formula	system	theory	remark	result
a-In-Zn-O (cation ratio In:Zn = 2:1)	O atom (bonded to 3 In; 2.78 Å from the defect) at an O vacancy holding one H (charge -1; as H on metal; the missing O was bonded to 2 In and 1 Zn; nearest metals In at 1.4 Å, In at 2.0 Å, Zn at 3.1 Å, Zn at 3.2 Å and In at 3.7 Å)	r2SCAN	such values missed their lab check; a learned potential made the glass; metals trap two of the electrons, and in HSE06 such forms are almost never as stable as charge +1; includes a lasting rearrangement of the glass	quadrupole coupling C_Q of ¹⁷O 5.44 MHz; field-gradient asymmetry η 0.36
amorphous In-Ga-Zn oxide (In:Ga:Zn = 1:1:2)	O atom (bonded to 2 Ga and 2 Zn; to 1 In, 1 Ga and 2 Zn without the defect; 2.94 Å from the defect) at interstitial H (charge -1; as a hydroxyl; nearest metals Zn at 2.4 Å, In at 2.6 Å, In at 2.7 Å, Ga at 2.9 Å and Zn at 2.9 Å)	HSE06 on r²SCAN geometries	such values missed their lab check; a learned potential made the glass; it may ionize in a larger cell; metals trap two of the electrons, and in HSE06 such forms are almost never as stable as charge +1; includes a lasting rearrangement of the glass	quadrupole coupling C_Q of ¹⁷O 2.53 MHz
a-In-Zn-O (cation ratio In:Zn = 1:2)	O atom (bonded to 4 Zn; 3.10 Å from the defect) at an O vacancy holding one H (charge +1; as H on metal; the missing O was bonded to 4 Zn; nearest metals Zn at 1.9 Å, Zn at 1.9 Å, Zn at 2.0 Å, Zn at 2.5 Å and Zn at 3.5 Å)	HSE06 on r²SCAN geometries	such values missed their lab check; a learned potential made the glass; the sign means little, as η is near 1	quadrupole coupling C_Q of ¹⁷O 2.08 MHz
amorphous In-Ga-Zn oxide (In:Ga:Zn = 3:1:2)	O atom (bonded to 3 In and 1 Zn; 3.22 Å from the defect) at an O vacancy with one H 2.1 Å away (charge -1; as H on metal; the missing O was bonded to 3 In; the metals nearest to the vacant site are In at 1.8 Å, In at 2.1 Å, In at 2.5 Å, In at 3.7 Å and In at 3.7 Å)	r2SCAN	such values missed their lab check; a learned potential made the glass; the structure isn't a minimum in HSE06; it may ionize in a larger cell; metals trap two of the electrons, and in HSE06 such forms are almost never as stable as charge +1	quadrupole coupling C_Q of ¹⁷O 1.91 MHz; field-gradient asymmetry η 0.84